Li2NbO3 (#12), Cd_Li (site 3 of 3), 1/12 substitution
functional: DFT (LDA)
remark: doubtful
net spin magnetic moment per cell: 0.004 μ_B
maximum local spin moment: 0.001 μ_B

Sc2FeAg (#123), Ag_Sc⁰, 32 atoms/cell
functional: r²SCAN+rVV10
DOS within ~0.4 eV of E_F: 0.504 states/eV per atom